Simulation summary

We ran r2SCAN on chlorine hopping between interstitial positions in Ni₃Si (Pm-3m) (at the highest saddle for diffusion in three dimensions, Cl next to 4 Ni and 1 Si, host Ni displaced off the lattice sites) and found that its q_Bader(Cl) is -0.66 e and its Cl Bader volume is 12.4 Å3.